Q: What does r2SCAN give for a Zr-for-Pu substitution in PuH₂ (Fm3̄m) (site fraction 1/8) (remark: not the ground state)?
A: The substitution energy is -0.08 eV.

Task: estimate the PBEsol result for a Cd-for-Al substitution in Co₂AlSi₂ (P3̄m1) (site fraction 1/9).
Answer: substitution energy 2.39 eV